DFT results

| Formula | Space group | System | Functional | Remark | net magnetic moment μ [μB/atom] |
|---|---|---|---|---|---|
| BaMn2Sb2 | I4/mmm, No. 139 | under uniaxial strain of +3% in the [100] direction, other dimensions fixed | MS-B86bl | not the ground state | 1.62 |
| Mn4Al3Si | P4/mmm, No. 123 | under biaxial strain of +1.5% in the (001) plane | PBEsol+SOC | - | 0.77 |